First-principles data

HSE06 on r²SCAN geometries predicts that an O atom (bonded to 1 Ga and 2 Zn; to 2 Ga and 2 Zn without the defect; 3.01 Å from the defect) at an O vacancy holding two H (charge 0; as two H on metals; the missing O was bonded to 1 In, 1 Ga and 2 Zn; nearest metals Zn at 1.9 Å, Zn at 2.0 Å, In at 2.2 Å, Ga at 2.3 Å and Ga at 3.6 Å) in a-In–Ga–Zn–O with cation ratio In:Ga:Zn = 1:4:1 (remark: such values missed their lab check; a learned potential made the glass; includes a lasting rearrangement of the glass) has an electric quadrupole coupling constant C_Q of the O-17 nucleus of -2.40 MHz. r2SCAN meta-GGA gives an O atom (bonded to 1 In, 1 Ga and 1 Zn; 2.71 Å from the defect) at an O vacancy holding one H (charge -1; as H on metal; the missing O was bonded to 2 In and 2 Ga; nearest metals Ga at 1.6 Å, In at 2.1 Å, Ga at 2.2 Å, In at 2.8 Å and Zn at 3.4 Å) in a-In–Ga–Zn–O with cation ratio In:Ga:Zn = 3:2:1 (remark: such values missed their lab check; a learned potential made the glass; it may ionize in a larger cell; metals trap two of the electrons, and in HSE06 such forms are almost never as stable as charge +1) an electric quadrupole coupling constant C_Q of the O-17 nucleus of 6.05 MHz and an electric-field-gradient (EFG) asymmetry η of 0.39. r2SCAN meta-GGA predicts that an O atom (bonded to 3 Ga; 3.23 Å from the defect) at an O vacancy (charge +2; the missing O was bonded to 2 Ga and 1 Zn; nearest metals Ga at 1.8 Å, Zn at 2.4 Å, Ga at 2.5 Å, Ga at 3.2 Å and Ga at 3.5 Å) in amorphous Ga-Zn mixed oxide with a molar Ga-to-Zn ratio of 5:1 (remark: such values missed their lab check; a learned potential made the glass) has an electric quadrupole coupling constant C_Q of the O-17 nucleus of 4.02 MHz and an electric-field-gradient (EFG) asymmetry η of 0.15. HSE06 on r²SCAN geometries predicts that an O atom (bonded to 1 In and 2 Ga; 2.85 Å from the defect) at interstitial H (charge -1; as a hydroxyl; nearest metals Ga at 2.5 Å, Ga at 2.6 Å, Ga at 2.8 Å, Ga at 3.0 Å and Ga at 3.2 Å) in amorphous In-Ga mixed oxide with a molar In-to-Ga ratio of 1:5 (remark: such values missed their lab check; a learned potential made the glass; metals trap two of the electrons, and in HSE06 such forms are almost never as stable as charge +1; includes a lasting rearrangement of the glass) has an electric quadrupole coupling constant C_Q of the O-17 nucleus of 5.30 MHz. r2SCAN meta-GGA gives an O atom (bonded to 2 In and 1 Ga; 3.88 Å from the defect) at interstitial H (charge +1; as a hydroxyl; nearest metals Ga at 2.5 Å, In at 2.9 Å, In at 2.9 Å, Ga at 3.0 Å and Ga at 3.2 Å) in amorphous In-Ga mixed oxide with a molar In-to-Ga ratio of 1:2 (remark: such values missed their lab check; a learned potential made the glass; the structure isn't a minimum in HSE06) an electric quadrupole coupling constant C_Q of the O-17 nucleus of 5.45 MHz and an electric-field-gradient (EFG) asymmetry η of 0.20. r2SCAN meta-GGA gives an O atom (bonded to 2 Ga and 1 Zn; 3.18 Å from the defect) at interstitial H (charge -1; as a hydroxyl; nearest metals Zn at 2.6 Å, Ga at 2.6 Å, Zn at 2.7 Å, Zn at 2.8 Å and Ga at 2.9 Å) in amorphous Ga-Zn mixed oxide with a molar Ga-to-Zn ratio of 1:1 (remark: such values missed their lab check; a learned potential made the glass; metals trap two of the electrons; the sign means little, as η is near 1) an electric quadrupole coupling constant C_Q of the O-17 nucleus of 4.38 MHz and an electric-field-gradient (EFG) asymmetry η of 0.93. r2SCAN meta-GGA predicts that an O atom (bonded to 2 In and 2 Ga; to 2 In and 1 Ga without the defect; 3.14 Å from the defect) at interstitial H (charge -1; as a hydroxyl; nearest metals Ga at 2.4 Å, In at 2.5 Å, In at 2.7 Å, In at 2.7 Å and In at 2.8 Å) in amorphous In-Ga mixed oxide with a molar In-to-Ga ratio of 2:1 (remark: such values missed their lab check; a learned potential made the glass; metals trap two of the electrons, and in HSE06 such forms are almost never as stable as charge +1; the sign means little, as η is near 1) has an electric quadrupole coupling constant C_Q of the O-17 nucleus of 3.32 MHz and an electric-field-gradient (EFG) asymmetry η of 0.95.